| Crystal | Case | Theory | Remark | Result |
|---|---|---|---|---|
| fluorinated monoclinic HfO₂(001) surface with 7.6 bridging F atoms per nm² | - | HSE06 ΔSCF on r2SCAN+rVV10 geometries | its lab check passed, but had no case like this; one of several forms of this termination; the surface is metastable, as it has a lower form; its calibration, in a metal, may not carry over | BE(Hf 4f7/2) relative to E_vac for interior atoms ~5 Å beneath the surface (single-line experimental calibration) 22.59 eV |
| α-cristobalite SiO₂(101) slab with single (Q3) silanols at a coverage of 4.9 nm⁻² | Hf atom (in Cl3HHfLaO2; bonded to O and 3 Cl, and to O of the surface) of the adsorbed product of the step La-O-H* + HfCl4 → La-O-HfCl3* + HCl (earlier: LaCp3 binds at O-H and loses Cp as CpH, then H2O replaces the grafted group's Cp with OH, releasing CpH (twice)), surface coverage 0.61 nm⁻² | HSE06 ΔSCF on r2SCAN+rVV10 geometries | its lab check passed, but had no case like this; its calibration, in a metal, may not carry over; the product may have lower forms; less sure, as electrons probably drifted into a level that the hole pulls down; less sure for a transition metal in a compound | Hf 4f7/2 binding energy (referenced to the vacuum level of the adsorbate-free surface, calibrated to one measured line) 22.44 eV |